Simulation summary

* Ca$_{2}$BiNbO$_{6}$ (Pmm2): optB86b-vdW calculated min. direct gap 1.985 eV
* TaVWN3 (Amm2), -1.2% uniaxial strain along [001]: PET-OMat-S (machine-learned potential) energy relative to the unstrained structure 2.537 meV per atom, longitudinal stress in uniaxial tension (+) or compression (−) -6.860 GPa